First-principles data

At the r²SCAN level, MgAg5 (C2/m) shows a ρλ product along the least favorable axis of 10.2 ×10⁻¹⁶ Ω m².
At the r2SCAN+rVV10 level, BaSrGa intermetallic (I4mm, #107) shows a ρλ product along the least favorable axis of 44.2 ×10⁻¹⁶ Ω m² and a spin polarization of the current of 3 %.